| Crystal | Space group | Theory | Magnetization M [μB/atom] |
|---|---|---|---|
| Fe3Si4 | C2/m | HSE06 | 0.89 |